Computed values

[hybrid DFT (HSE06)] baddeleyite-type HfO2, Hg_{Hf}, net magnetization 0 μB (q = 0), 1 μB (q = -1) (remark: a lower electronic state was found; the carrier changes its orbital on the way; one vibration describes it poorly; from an extrapolated curve; such barriers missed their lab check, and real ones can be far lower): classical barrier for electron capture at charge state 0 (configuration-coordinate diagram) = 0.00 eV
[DFT (r2SCAN)] diamond cubic Si (Fd-3m), Sc on Si's site, net spin 0 μB at charge +1 and 1 μB at charge 0, in a metastable form at charge 0 (remark: it has rearranged away from the named sites; from an extrapolated curve; such barriers missed their lab check, and real ones can be far lower): hole capture barrier Eb (classical, CCD, initial charge state q = 0) = 0.03 eV